- tetragonal La$_{2}$W$_{4}$SiGe$_{3}$C$_{2}$ [I4mm, No. 107]: r²SCAN ρ$_{calc}$ 10.55 g/cm³, mean nearest-neighbor separation 2.354 Å, length of lattice vector a 6.001 Å, unit-cell parameter c 11.21 Å, mean Si–neighbor distance (5 nearest neighbors) 2.560 Å, mean Ge–neighbor distance (5 nearest neighbors) 2.619 Å
- triclinic Na$_{3}$InI$_{3}$Cl$_{3}$ [P1, No. 1]: PET-OMAD-S (machine-learned potential) isotropic shear modulus μ (Hill approximation) 6.96 GPa, aggregate Young's modulus Y (VRH) 18.51 GPa, highest Γ-point phonon frequency of the simulation cell 225.3 cm^-1, Poisson's ratio from the Hill-averaged bulk and shear moduli 0.329, polycrystalline longitudinal sound velocity 2.743 km/s, transverse acoustic velocity v$_{T}$ in polycrystalline form 1.384 km/s
- α-AgGaO2 [R-3m], -1% uniaxial strain along [11-20]: r²SCAN min. optical phonon freq. at Γ (imag. as negative) 79.84 cm^-1
- monoclinic Hf$_{2}$TaVS$_{4}$Se$_{4}$ [C2/m, No. 12]: optB86b-vdW density of electronic states g(E) within roughly 0.4 eV on either side of the Fermi level 0.400 states/eV per atom, electron spin polarization in an energy window around E$_{F}$ 57.94 %, maximum local spin moment 1.602 Bohr magnetons